Simulation summary

According to LDA, ZnB4Pb in Pmmm has a density of states N(E) averaged over approximately EF ± 0.2 eV of 0.254 states/eV per atom.
According to revPBE, GaCoO3 in Pm-3m has a density of states N(E) averaged over approximately EF ± 0.2 eV of 0.717 states/eV per atom and an electron spin polarization in an energy window around EF of -60.93 %.
At the WC level, a 2D sheet of Ta4SeTe (in-plane uniaxial ε = +2.25%, ⊥ shortest lattice translation) shows a density of states N(E) averaged over approximately EF ± 0.2 eV of 0.732 states/eV per atom.
At the GGA-PBEsol level, MgAl in P2/m (+1% [001] uniaxial strain, lateral dimensions fixed) shows a density of states N(E) averaged over approximately EF ± 0.2 eV of 0.454 states/eV per atom, an energy relative to the unstrained structure of 0.412 meV per atom and an axial stress under uniaxial loading (tensile positive) of 0.767 GPa.